DFT results

- Cs₂PbCl₂At₂ in I4/mmm, No. 139, neutral chlorine vacancy defect (Vac_Cl), cell size N_atoms = 35: DFT (LDA) total spin magnetic moment of the cell 1 μ_B, maximum local spin moment 0.421 μ_B
- KGdTe4 in P4/nbm, (100) surface, 10.1 Å film: HSE12s maximum local spin moment 7.122 μ_B
- B2 VTc, (110) face, 10.6 Å thick layer: HSE12s (remark: doubtful: it includes the strain energy of another functional's geometry) E_surf 3.52 J/m^2
- AgAuSn₂Sb₂ in P4̄m2, No. 115: MACE-MPA-0 (machine-learned potential) Hill shear modulus 3.38 GPa, isotropic Young's modulus in the Voigt–Reuss–Hill (VRH) scheme 9.95 GPa, ΔE_mix vs. F4̄3m AgSnSb and F4̄3m AuSnSb 2.187 meV/atom, Poisson's ratio (Voigt–Reuss–Hill average) 0.471, aggregate compressional wave velocity V_P 2.774 km s⁻¹, speed of sound (shear waves, polycrystal) 0.650 km s⁻¹